Simulation summary

Calculations on the reaction [C4H9S]* + Ru(C6H6)(chd) → [C4H9S]Ru(C6H6)* + chd (Ru(C6H6)(chd) = (benzene)(1,3-cyclohexadiene)ruthenium) at a full inhibitor layer of butanethiol (bound by BuSH → C4H9S* + ½ H2; 6.1 per nm²) on pristine Cu(111) (in-plane cell area 1.48 nm², pressure of the gas 10 Pa) with transition-state theory on optB88-vdW//r2SCAN+rVV10 (remark: not checked against measurements; from a constrained structure, not a true saddle; the final products' energy is unknown; with estimated vibrations) yield a log10(net TOF / s⁻¹) at 150 °C, without competing reactions of -88.6, a log10(net TOF / s⁻¹) at 250 °C, without competing reactions of -71.8 and a log10(net TOF / s⁻¹) at 350 °C, without competing reactions of -60.4. With r2SCAN+rVV10, we obtain for the reaction Ge-H* + Ru(EtCp)2 → Ge-Ru(EtCp)* + EtCpH (Ru(EtCp)2 = bis(ethylcyclopentadienyl)ruthenium) at a full inhibitor layer of (dimethylamino)trimethylsilane (bound by SiMe3(NMe2) + H* → SiC3H9* + C2H7N; 3.3 per nm²), less one molecule per cell, on Si0.5Ge0.5(100), with OH on each dimer's Si and H on its Ge, on alternate sides of the row (1.22 nm² cell) (remark: not checked against measurements; a higher saddle may lie on the way; from a constrained structure, not a true saddle; one random arrangement of the alloy) an apparent barrier (transition state vs. separated reactants) of 2.75 eV, an activation barrier relative to the adsorbed state of 3.68 eV and a shift of the transition-state energy by the inhibitor, inhibited less uninhibited surface, each at its best site of 1.65 eV. With transition-state theory on HSE06-D3(BJ)//r2SCAN+rVV10, we obtain for dicobalt hexacarbonyl tert-butylacetylene adsorbed on a full inhibitor layer of (dimethylamino)trimethylsilane (bound by SiMe3(NMe2) + H* → SiC3H9* + C2H7N; 0.7 per nm²) on methylated a-SiO₂ (SiOCH model) with 2.8 Si-CH₃ and 1.4 OH per nm² (in-plane cell area 1.45 nm², pressure of the gas 10 Pa) (remark: not checked against measurements; one patch of a glass that a learned potential made; the slab may have a lower form; with estimated vibrations) a base-10 logarithm of the equilibrium fractional coverage of the intact adsorbate at 250 °C, without reactions of -7.8. With rev-vdW-DF2//r2SCAN+rVV10, we obtain for the reaction HfCl4 → HfCl3* + Cl* at a full inhibitor layer of butanethiol (bound by BuSH → C4H9S* + H*; 3.6 per nm²), less one molecule per cell, on adsorbate-free (111) surface of CoSi₂ whose outermost trilayer is Si-Co-Si (1.10 nm² periodic slab model) (remark: not checked against measurements; the top may be a constrained point on the way into the layer) an apparent barrier (transition state vs. separated reactants) of -0.26 eV and a shift of the transition-state energy by the inhibitor, inhibited less uninhibited surface, each at its best site of 0.54 eV. With optB88-vdW//r2SCAN+rVV10, we obtain for the reaction O-H* + MoCl5 → O-MoCl4* + HCl at a full inhibitor layer of trimethoxy(propyl)silane (bound by Si(nPr)(OMe)3 + H* → SiC5H13O2* + CH4O; 1.6 per nm²) on non-crystalline Ta₂O₅ with 4.7 surface OH groups per square nanometer (1.27 nm² periodic slab model) (remark: not checked against measurements; one patch of a glass that a learned potential made; the slab has a lower form) an apparent barrier (transition state vs. separated reactants) of -0.05 eV, an activation barrier relative to the adsorbed state of 1.24 eV, a shift of the transition-state energy by the inhibitor, inhibited less uninhibited surface, each at its best site of 2.06 eV and an energy of the separated products relative to the separated reactants of -0.39 eV. With transition-state theory on optB88-vdW//r2SCAN+rVV10 (no better than guessing on published processes), we obtain for the initial uptake of tris(acetylacetonato)ruthenium with no inhibitor on bare Ru(0001) vs. a-TiO₂ (4.1 OH/nm²) (at 10 Pa precursor) (remark: r2SCAN+rVV10 missed its lab check on sticking probabilities; first steps on ideal surfaces, not a film's selectivity; one patch of a glass that a learned potential made; this approach missed its lab check on selectivity; uptake on Ru(0001) may be too high; uptake on TiO2 may be too high) a log10[uptake rate on Ru(0001) / uptake rate on TiO₂] at 250 °C of 4.5 and a log10[uptake rate on Ru(0001) / uptake rate on TiO₂] at 350 °C of 5.1. With r2SCAN+rVV10, we obtain for the reaction [C2H5O]* + MoO2Cl2 → Cl* + [C2H5O]MoO2Cl at a full inhibitor layer of ethanol (bound by EtOH + OH* → C2H5O* + H2O; 3.4 per nm²) on model native oxide of Mo: a-MoO₃, 4.1 OH nm⁻² (1.46 nm² periodic slab model) (remark: not checked against measurements; one patch of a glass that a learned potential made) a ΔE, separated reactants → adsorbed products of -0.80 eV and an energy of the separated products relative to the separated reactants of 0.17 eV. Calculations on the reaction [C6H6N]* + Ru(tmm)(CO)3 → [C6H6N]Ru(tmm)(CO)2* + CO (Ru(tmm)(CO)3 = tricarbonyl(trimethylenemethane)ruthenium) at a full inhibitor layer of aniline (bound by aniline → C6H6N* + H*; 2.7 per nm²) on clean amorphous Al₂O₃ (1.11 nm² periodic slab model) with rev-vdW-DF2//r2SCAN+rVV10 (remark: not checked against measurements; one patch of a glass that a learned potential made) yield a ΔE, separated reactants → adsorbed products of 0.77 eV and an energy of the separated products relative to the separated reactants of 0.89 eV. Calculations on the reaction O-H* + HfCl4 → O-HfCl3* + HCl at a full inhibitor layer of pinacolborane (bound by HBpin + H* → BC6H12O2* + H2; 3.3 per nm²) on amorphous HfO2 with 6.7 OH per nm² (1.19 nm² cell, gas at 10 Pa) with transition-state theory on rev-vdW-DF2//r2SCAN+rVV10 (remark: not checked against measurements; from a constrained structure, not a true saddle; one patch of a glass that a learned potential made; the true top may be higher; with estimated vibrations) yield a log10 k_fwd (k_fwd in s⁻¹, adsorbed reactant) at 250 °C of -8.7. With transition-state theory on optB88-vdW//r2SCAN+rVV10, we obtain for the reaction Ru(tmm)(CO)3 → Ru(tmm)(CO)2* + CO* (Ru(tmm)(CO)3 = tricarbonyl(trimethylenemethane)ruthenium) at a full inhibitor layer of 1-hexyne (bound by BuCCH → C6H9* + ½ H2; 5.6 per nm²), less one molecule per cell, on bare TiN(100) (1.78 nm² cell, gas at 10 Pa) (remark: not checked against measurements; from a constrained structure, not a true saddle; the top may be a constrained point on the way into the layer; with estimated vibrations) an Arrhenius Ea of the reaction from the adsorbed state at 250 °C of 0.74 eV, a log10 k_fwd (k_fwd in s⁻¹, adsorbed reactant) at 250 °C of 4.9, a lg(k_rev/s⁻¹), T = 250 °C of 9.3 and a log10 of the site-normalised forward rate (s⁻¹) at 250 °C, reverse step neglected of -2.5. Calculations on the reaction Ru(dmbd)(CO)3 → C9H9O3Ru* + H* (by C-H scission, with the H going to the surface's N; Ru(dmbd)(CO)3 = tricarbonyl(2,3-dimethylbutadiene)ruthenium) on distorted cubic TaN(100), bare (1.54 nm² periodic slab model) with r2SCAN+rVV10 (remark: a structure isn't fully relaxed; the ideal slab's distortion is peculiar to this cell) yield a Bader charge on the reacting Ta atom in the transition state of 2.08 e, a Bader charge on the reacting N atom in the transition state of -1.70 e, a Bader charge on the reacting C atom in the transition state of -0.64 e and a Bader charge on the reacting H atom in the transition state of 0.34 e. With r2SCAN+rVV10, we obtain for the reaction O-H* + HfCp2Me2 → O-Hf(C5H5)Me2* + CpH (HfCp2Me2 = bis(cyclopentadienyl)dimethylhafnium) on wurtzite CoO(0001) with 5.7 bridging OH per nm² (a model of cobalt's native oxide) (1.40 nm² cell) (remark: this method missed its lab check on barriers; a lower path may exist) an activation barrier relative to the adsorbed state of 0.98 eV and an apparent barrier (transition state vs. separated reactants) of 0.13 eV. Calculations on the reaction RuCp2 → C10H9Ru* + H* (by C-H scission; RuCp2 = bis(cyclopentadienyl)ruthenium) on bare (100) face of TiC (1.21 nm² periodic slab model) with r2SCAN+rVV10 yield a C–H separation at the saddle point for the bond that breaks of 1.55 Å, a lower bound for the imaginary normal-mode frequency of the first-order saddle point of 1062 cm-1 and a zero-point energy correction to the transition-state energy relative to the separated reactants of -0.16 eV. With r2SCAN+rVV10, we obtain for the reaction Ru(EtCp)2 → C14H17Ru* + H* (by C-H scission; Ru(EtCp)2 = bis(ethylcyclopentadienyl)ruthenium) at a full inhibitor layer of (tert-butyl)(dimethylamino)dimethylsilane (bound by SiMe2(tBu)(NMe2) → SiC8H20N* + ½ H2; 1.9 per nm²) on pristine Ru(0001) (1.57 nm² periodic slab model) (remark: an unconfirmed saddle; the inhibitors move aside, over an unknown barrier) a C–H distance between the reacting atoms in the transition state of 1.50 Å, a H–Ru distance between the reacting atoms in the transition state of 2.17 Å and a C–Ru distance between the reacting atoms in the transition state of 2.40 Å. With r2SCAN+rVV10, we obtain for pentakis(dimethylamido)tantalum adsorbed on a full inhibitor layer of aniline (bound by aniline → C6H6N* + ½ H2; 2.7 per nm²) on bare W(110) (1.48 nm² cell) (remark: not checked against measurements) an adsorption energy for molecular (undissociated) adsorption, negative if favorable of -1.03 eV. Calculations on the reaction Si-H* + MoOCl4 → Si-(MoOCl4·H)* on Si(100)-(2×1), with one H on each dimer atom (1.18 nm² cell, gas at 10 Pa) with transition-state theory on r2SCAN+rVV10 (remark: this method missed its lab check on sticking probabilities; a higher saddle may lie on the way; an electron probably moves on adsorption; the product can fall back, so it assumes a further step that takes 1 s; with estimated vibrations) yield a log10(net TOF / s⁻¹) at 150 °C, without competing reactions of -7.6, a log10(net TOF / s⁻¹) at 250 °C, without competing reactions of -8.6, a log10(net TOF / s⁻¹) at 350 °C, without competing reactions of -9.2 and a log10(net TOF / s⁻¹) at 450 °C, without competing reactions of -9.6. With optB88-vdW//r2SCAN+rVV10, we obtain for the reaction Ru(acac)(CO)2* + H2 → RuH(CO)2* + Hacac on amorphous Si3N4 with 4.3 NH2 and 4.3 NH per nm², carrying the product of N-H* + Ru(acac)2(CO)2 → N-Ru(acac)(CO)2* + Hacac (2.33 nm² cell) (remark: not checked against measurements; its edge-sharing tetrahedra may be unusually reactive; one patch of a glass that a learned potential made; the precursor's own reaction is doubtful; the slab has a lower form) an activation barrier relative to the adsorbed state of 0.97 eV, an apparent barrier (transition state vs. separated reactants) of 0.63 eV, a ΔE, separated reactants → adsorbed products of 0.07 eV, an energy of the separated products relative to the separated reactants of 0.49 eV and an energy required to desorb the gaseous product of 0.42 eV. With transition-state theory on rev-vdW-DF2//r2SCAN+rVV10, we obtain for the reaction C3H9Si* + H2O → C3H10OSi + H* at a full inhibitor layer of (dimethylamino)trimethylsilane (bound by SiMe3(NMe2) + H* → SiC3H9* + C2H7N; 2.5 per nm²) on amorphous-like RuO₂ layer on Ru(0001) with 3.8 surface OH per nm² (modelling Ru's native oxide) (in-plane cell area 1.57 nm², pressure of the gas 10 Pa) (remark: r2SCAN+rVV10 missed its lab check on layers' densities and losses; a higher saddle may lie on the way; a lower path may exist; its electronic state is in doubt; one patch of a glass that a learned potential made; the loss may only thin the layer; with estimated vibrations) a log10(net TOF / s⁻¹) at 150 °C, without competing reactions of -13.5, a log10(net TOF / s⁻¹) at 250 °C, without competing reactions of -10.9, a log10(net TOF / s⁻¹) at 350 °C, without competing reactions of -9.1 and a log10(net TOF / s⁻¹) at 450 °C, without competing reactions of -7.8. With r2SCAN+rVV10, we obtain for MoCl5 adsorbed on a full inhibitor layer of butyltrihydroxysilane (bound by Si(nBu)(OH)3 → SiC4H11O3* + ½ H2; 5.2 per nm²), less one molecule per cell, on pristine Mo(110) (1.54 nm² periodic slab model) (remark: not checked against measurements; includes a rearrangement of the surface; the adsorbed precursor is ionized, so this holds only at about one per cell; the reference layer relaxed to a lower form) an adsorption energy for molecular (undissociated) adsorption, negative if favorable of -2.05 eV. With rev-vdW-DF2//r2SCAN+rVV10, we obtain for the reaction [C4H9S]* + MoCl5 → Cl* + [C4H9S]MoCl4 at a full inhibitor layer of butanethiol (bound by BuSH + OH* → C4H9S* + H2O; 5.8 per nm²) on hydroxylated hexagonal La₂O₃(0001) (10.0 OH/nm²) (1.20 nm² periodic slab model) (remark: not checked against measurements; a higher saddle may lie on the way; an unconfirmed saddle; the slab has a lower form; the surface has many forms, and lower ones may exist) an apparent barrier (transition state vs. separated reactants) of 2.92 eV and an activation barrier relative to the adsorbed state of 3.39 eV. Calculations on the reaction MoO2Cl2 → MoO2Cl* + Cl* at a full inhibitor layer of aniline (bound by aniline → aniline*; 1.3 per nm²) on pristine Ir(111) (1.59 nm² periodic slab model) with r2SCAN+rVV10 (remark: not checked against measurements) yield an apparent barrier (transition state vs. separated reactants) of -2.90 eV, a shift of the transition-state energy by the inhibitor, inhibited less uninhibited surface, each at its best site of -0.49 eV and a ΔE, separated reactants → adsorbed products of -3.06 eV. Calculations on the initial uptake of (cyclopentadienyl)tris(dimethylamido)hafnium with no inhibitor on bare Cu(111) versus hydroxylated hexagonal La2O3(0001), with 10.0 OH per nm² (at 10 Pa precursor) with transition-state theory on r2SCAN+rVV10 (no better than guessing on published processes) (remark: this method missed its lab check on sticking probabilities; first steps on ideal surfaces, not a film's selectivity; the slab has a lower form; this approach missed its lab check on selectivity; uptake on Cu(111) may be too high) yield a log10[uptake rate on Cu(111) / uptake rate on La₂O₃] at 150 °C of 0.0, a log10[uptake rate on Cu(111) / uptake rate on La₂O₃] at 250 °C of -0.1 and a log10[uptake rate on Cu(111) / uptake rate on La₂O₃] at 350 °C of 0.0. Calculations on H2 adsorbed on amorphous WO3 with 4.1 OH per nm² (a model of tungsten's native oxide), carrying the product of O-H* + Ru(dmpd)2 → O-Ru(dmpd)* + Hdmpd (1.46 nm² cell) with r2SCAN+rVV10 (remark: not checked against measurements; one patch of a glass that a learned potential made; the precursor's own reaction is doubtful) yield an adsorption energy for molecular (undissociated) adsorption, negative if favorable of -0.55 eV. With transition-state theory on optB88-vdW//r2SCAN+rVV10, we obtain for H2 adsorbed on Cu₂O(100) with 5.6 bridging OH per nm² (a model of copper's native oxide), carrying the product of O-H* + MoF₆ → O-MoF₅* + HF (in-plane cell area 1.43 nm², pressure of the gas 10 Pa) (remark: not checked against measurements; the precursor's own reaction is doubtful) a base-10 logarithm of the equilibrium fractional coverage of the intact adsorbate at 250 °C, without reactions of -7.5.